Task: estimate the LAK on r²SCAN geometries result for an O atom (bonded to 1 In and 3 Zn; 3.00 Å from the defect) at an O vacancy holding two H (charge 0; as two H on metals; the missing O was bonded to 1 Ga and 2 Zn; nearest metals Zn at 1.8 Å, Zn at 1.9 Å, Ga at 2.4 Å, Zn at 3.3 Å and Ga at 3.3 Å) in a-InGaZnO (In:Ga:Zn = 1:1:4) (remark: such values missed their lab check; a learned potential made the glass).
Answer: quadrupole coupling C_Q of ¹⁷O 1.52 MHz

Task: estimate the r²SCAN result for an O atom (bonded to 1 In and 3 Zn at 1.95 to 2.36 Å) in amorphous indium zinc oxide with an atomic In:Zn ratio of 1:1 (defect-free, quenched sample 1) (remark: such values missed their lab check; a learned potential made the glass).
Answer: quadrupole coupling C_Q of ¹⁷O -1.49 MHz and field-gradient asymmetry η 0.44

Task: estimate the r²SCAN result for an O atom (bonded to 3 In and 1 Ga; 3.86 Å from the defect) (the higher in coupling of 2 such) at interstitial H (charge -1; as a hydroxyl; nearest metals Ga at 2.3 Å, In at 2.6 Å, Ga at 2.7 Å, In at 3.0 Å and Ga at 3.5 Å) in amorphous indium gallium oxide with an atomic In:Ga ratio of 2:1 (remark: such values missed their lab check; a learned potential made the glass; it may ionize in a larger cell; metals trap two of the electrons, and in HSE06 such forms are almost never as stable as charge +1; includes a lasting rearrangement of the glass).
Answer: quadrupole coupling C_Q of ¹⁷O 3.04 MHz and field-gradient asymmetry η 0.39

Task: estimate the r²SCAN with semicore states result for an O atom (bonded to 1 In, 1 Ga and 1 Zn at 1.83 to 2.13 Å) in a-InGaZnO (In:Ga:Zn = 1:1:2) (defect-free, quenched sample 5) (remark: such values missed their lab check; a learned potential made the glass).
Answer: quadrupole coupling C_Q of ¹⁷O 5.37 MHz

Q: What does LAK on r²SCAN geometries give for an O atom (bonded to 4 Zn; 3.08 Å from the defect) at interstitial H (charge +1; as a hydroxyl; nearest metals Zn at 2.4 Å, Zn at 2.5 Å, Zn at 2.5 Å, Zn at 2.6 Å and Zn at 2.6 Å) in amorphous Ga-Zn oxide (Ga:Zn = 1:5) (remark: such values missed their lab check; a learned potential made the glass)?
A: The quadrupole coupling C_Q of ¹⁷O is 1.89 MHz.

Q: What does LAK on r²SCAN geometries give for an O atom (bonded to 1 Ga and 3 Zn; 2.98 Å from the defect) at an O vacancy holding two H (charge +2; as one H on metal and a hydroxyl; the missing O was bonded to 1 In, 1 Ga and 2 Zn; nearest metals Ga at 1.7 Å, Zn at 2.1 Å, Zn at 2.3 Å, In at 2.8 Å and Ga at 3.5 Å) in a-InGaZnO (In:Ga:Zn = 1:3:2) (remark: such values missed their lab check; a learned potential made the glass)?
A: The quadrupole coupling C_Q of ¹⁷O is 2.76 MHz.

Q: What does LAK on r²SCAN geometries give for an O atom (bonded to 1 In and 3 Ga; to 3 Ga without the defect; 3.77 Å from the defect) at interstitial H (charge -1; as a hydroxyl; nearest metals Ga at 2.4 Å, In at 2.5 Å, In at 2.8 Å, Ga at 2.9 Å and Ga at 3.0 Å) in amorphous indium gallium oxide with an atomic In:Ga ratio of 1:2 (remark: such values missed their lab check; a learned potential made the glass; it may ionize in a larger cell; metals trap two of the electrons, and in HSE06 such forms are almost never as stable as charge +1)?
A: The quadrupole coupling C_Q of ¹⁷O is 4.01 MHz.

Task: estimate the LAK on r²SCAN geometries result for an O atom (neighbours Ga at 1.87 Å (which has 4 O), Ga at 1.90 Å (4 O), In at 2.13 Å (5 O); 2.42 Å from the defect) at an O vacancy (charge +2; the missing O was bonded to 3 In and 1 Ga; nearest metals In at 2.2 Å, Ga at 2.4 Å, In at 2.4 Å, In at 2.6 Å and Ga at 3.4 Å) in amorphous InGaZnO4 (remark: such values missed their lab check; a learned potential made the glass).
Answer: quadrupole coupling C_Q of ¹⁷O 6.54 MHz and field-gradient asymmetry η 0.18

Task: estimate the LAK on r²SCAN geometries result for an O atom (bonded to 3 In and 1 Ga; 3.04 Å from the defect) at an O vacancy holding one H (charge +1; as H on metal; the missing O was bonded to 1 In, 1 Ga and 2 Zn; nearest metals In at 1.9 Å, Zn at 2.0 Å, Zn at 2.1 Å, Ga at 2.2 Å and Ga at 3.6 Å) in amorphous In-Ga-Zn oxide (In:Ga:Zn = 2:1:1) (remark: such values missed their lab check; a learned potential made the glass).
Answer: quadrupole coupling C_Q of ¹⁷O -2.62 MHz

Q: What does r²SCAN give for an O atom (bonded to 3 In; 3.94 Å from the defect) at interstitial H (charge -1; as H on metal; nearest metals In at 1.8 Å, In at 1.9 Å, In at 2.8 Å, In at 2.9 Å and In at 3.5 Å) in In2O3 in the amorphous state (remark: such values missed their lab check; a learned potential made the glass; usually not the lowest form at this charge)?
A: The quadrupole coupling C_Q of ¹⁷O is 4.44 MHz and the field-gradient asymmetry η is 0.28.

Task: estimate the r²SCAN with semicore states result for an O atom (bonded to 2 Ga and 2 Zn at 1.89 to 2.17 Å) in a-InGaZnO (In:Ga:Zn = 2:2:1) (defect-free, quenched sample 6) (remark: such values missed their lab check; a learned potential made the glass).
Answer: quadrupole coupling C_Q of ¹⁷O 4.23 MHz

Q: What does LAK on r²SCAN geometries give for an O atom (bonded to 3 In and 1 Zn; 3.08 Å from the defect) at an O vacancy (charge 0; the missing O was bonded to 2 In and 3 Zn; nearest metals Zn at 2.0 Å, In at 2.0 Å, Zn at 2.1 Å, In at 2.2 Å and Zn at 2.5 Å) in amorphous indium zinc oxide with an atomic In:Zn ratio of 1:2 (remark: such values missed their lab check; a learned potential made the glass; it may ionize in a larger cell; the sign means little, as η is near 1)?
A: The quadrupole coupling C_Q of ¹⁷O is -2.77 MHz.

Task: estimate the HSE06 on r²SCAN geometries result for an O atom (bonded to 1 Ga and 2 Zn; 3.43 Å from the defect) at an O vacancy (charge +2; the missing O was bonded to 2 Ga and 2 Zn; nearest metals Ga at 1.8 Å, Ga at 2.4 Å, Zn at 2.5 Å, Zn at 2.8 Å and Zn at 2.8 Å) in amorphous gallium zinc oxide with an atomic Ga:Zn ratio of 1:1 (remark: such values missed their lab check; a learned potential made the glass; includes a lasting rearrangement of the glass).
Answer: quadrupole coupling C_Q of ¹⁷O -4.71 MHz

Q: What does LAK on r²SCAN geometries give for an O atom (bonded to 3 In and 1 Zn; 3.58 Å from the defect) at an O vacancy holding one H (charge -1; as H on metal; the missing O was bonded to 3 In and 1 Zn; nearest metals Zn at 1.7 Å, In at 2.1 Å, In at 2.4 Å, In at 2.5 Å and In at 3.5 Å) in a-InGaZnO (In:Ga:Zn = 3:1:2) (remark: such values missed their lab check; a learned potential made the glass; it may ionize in a larger cell; metals trap two of the electrons, and in HSE06 such forms are almost never as stable as charge +1; the sign means little, as η is near 1)?
A: The quadrupole coupling C_Q of ¹⁷O is 1.24 MHz.

Task: estimate the LAK on r²SCAN geometries result for an O atom (bonded to 3 In and 1 Zn; 3.99 Å from the defect) at interstitial H (charge -1; as H on metal; nearest metals In at 1.9 Å, In at 1.9 Å, In at 2.8 Å, Zn at 3.0 Å and Zn at 3.2 Å) in a-InGaZnO (In:Ga:Zn = 5:1:6) (remark: such values missed their lab check; a learned potential made the glass; usually not the lowest form at this charge).
Answer: quadrupole coupling C_Q of ¹⁷O -1.65 MHz

Q: What does LAK on r²SCAN geometries give for an O atom (bonded to 2 Ga and 1 Zn at 1.85 to 1.96 Å) in amorphous gallium zinc oxide with an atomic Ga:Zn ratio of 2:1 (defect-free, quenched sample 2) (remark: such values missed their lab check; a learned potential made the glass)?
A: The quadrupole coupling C_Q of ¹⁷O is 5.34 MHz.